First-principles data

Compound, Symmetry, Case, Method, Remark, Result
RhSi, "Pnma, no. 62", "migration of the Rh vacancy, self-diffusion, axes b < a < c, rich limits set by the pure elements or spontaneous vacancies, ignoring other compounds", optB86b-vdW on r²SCAN geometries, the same calculation in r2SCAN missed its lab check; diffusion in real samples may be far faster, diffusion activation energy at the equilibrium vacancy concentration under Rh-rich conditions 5.40 eV; diffusion activation energy at the equilibrium vacancy concentration under Si-rich conditions 3.83 eV
OH-terminated anatase TiO2(001) with 4.7 terminal OH groups per nm², -, "reaction O-H* + Ta(NMe2)5 → O-Ta(NMe2)4* + HNMe2 (first ligand exchange), 1.28 nm² cell", HSE06-D3(BJ)//r²SCAN+rVV10, not checked against measurements, "E_rxn (separated products vs. separated reactants) -1.26 eV; reaction energy at the most stable site found, from separated reactants to separated products -1.77 eV; energy change from separated reactants to products still adsorbed on the surface -1.98 eV; desorption energy E_des (gaseous product) 0.72 eV"
Ru segregant at the Ta-terminated Mo(110)/WC-type TaN(0001) coincidence interface, -, "most stable site, one solute atom per 1.05 nm², matched at 15:14 surface cells, rotated by 0.4°, TaN strained by 1.4% and -0.7%", r2SCAN meta-GGA, "an idealized interface, with no sites tried inside the TaN", r_min(Ru–Mo) measured from the solute 2.68 angstrom; r_min(Ru–Ta) measured from the solute 2.77 angstrom; net atomic charge of the Ru solute (Bader) -0.99 e; Voronoi cell volume of the Ru solute 16.2 Å³
wurtzite GaN, P63mc, "Sn on Ga's site next to a vacancy of Ga, charge 0, spin 1, about Cs symmetry, nucleus: Ga with 4 N at 1.92 to 1.95 Å, 1.93 Å from the atom with the most spin, mean of 2 alike", DD-PBE0 on HSE06 geometries, the isotropic part lacks core polarization, ⁶⁹Ga isotropic hyperfine coupling -47.0 MHz; ⁶⁹Ga anisotropic hyperfine parameter b (A∥ = a + 2b) 1.66 MHz
bare Co(0001), -, "surface Co atom (bonded to 9 Co, and to N of the adsorbate; 0.3 Å above the adsorbate-free surface's top heavy atom) beside intact adsorbed NMe3, coverage 1.19 per nm²", r²SCAN ΔSCF on r²SCAN+rVV10 geometries, "its lab check passed, but had no case like this; its calibration, in a metal, may not carry over; about the mean of a spin-split line", "E_B(Co 2p3/2) (E_F = 0, calibrated to one experimental line) 778.31 eV"
2H-AlN, -, "nearest-neighbor C(N)–Ga(Al) pair, charge 0, spin 1/2, about C1 symmetry, nucleus: N with 4 Al at 1.89 to 1.91 Å, 3.11 Å from the atom with the most spin", HSE06 hybrid DFT, -, ¹⁴N principal hyperfine coupling constant (smallest in magnitude) 2.74 MHz; intermediate-magnitude principal value of the ¹⁴N hyperfine tensor 2.76 MHz; ¹⁴N hyperfine A-tensor eigenvalue with the largest absolute value 11.0 MHz; core contribution to A_iso(¹⁴N) -2.59 MHz
sinoite (Si2N2O), -, "Mn(Si), net spin 4 μB at charge -1 and 5 μB at charge -2", r²SCAN + one-dimensional multiphonon theory with HSE06 coupling, "such values missed their lab check badly, and real capture can be far faster", "electron trapping cross-section at 300 K, direct multiphonon mechanism, trap charge -1 before capture 2.4e-21 cm²"
dissociation of adsorbed SiH2I2 into SiH2I* and I* on Si-terminated TaSi2(10-12) bearing 3.9 N(CH3)2 per nm², -, 1.53 nm² cell, harmonic transition-state theory on optB88-vdW//rev-vdW-DF2, "the same calculation in rev-vdW-DF2 missed its lab check on clean surfaces' barriers; the surface itself rearranges; the layer rearranges into a higher form than its reference, and a lower one may exist; an adsorbed state may be short-lived; only an estimate, as no saddle converged", "log10 k_b (s⁻¹ per site, unit coverages) at 300 °C 0.1"
anatase polymorph of TiO2 with 2 Mg and 4 Sb incorporated substitutionally at Ti sites for every 12 formula units, -, "lowest arrangement found, stress-free", HSE06 on r²SCAN+rVV10 geometries, the same calculation in r2SCAN+rVV10 missed its lab check; these methods wrongly put other TiO2 phases below rutile, energy relative to rutile 44.9 meV per formula unit
a Si vacancy near the interface of HfO2 on Si(001), -, "1.7 Å into the Si from interface 1, the upper (001) face of Si against HfO2, at a site bonded to 4 Si", TASK, one site in one model; one charge is only metastable; the defect moves or rebonds away from this site; includes a wider rearrangement of the stack; not converged with the cell's size; the same calculation in HSE06 missed its lab check, "E(0/-1) − E_V, with E_V of Si 1.57 eV"
N on O's site near the interface of amorphous SiO2 on amorphous InGaZnO4, -, "3.0 Å into the amorphous InGaZnO4 from interface 1, at a site bonded to 1 Ga + 1 In + 2 Zn", HSE06 hybrid DFT, one site in one model; a metastable level; the glass itself may hold the carrier; includes a wider rearrangement of the stack; not converged with the cell's size; its depth differs with its charge; this method missed its lab check; includes rebonding, ε_vert(0→+1) − E_VBM(a-InGaZnO4) 0.09 eV; E_relax after vertical transition (0 → +1) 2.44 eV; configuration-coordinate difference ΔQ between the +1 and 0 charge states 15.3 amu^½ Å
Al7BN8, "Cm, no. 8", "C(Al), an ordered alloy, on the 4b site with 4 N neighbours at a mean 1.90 Å", r²SCAN with HSE06 band edges, an unsure finite-size correction; the host's gap may be too narrow; this method missed its lab check, (-/3-) thermodynamic transition level above the valence band edge 4.41 eV; (-/3-) thermodynamic transition level below the conduction band edge 0.68 eV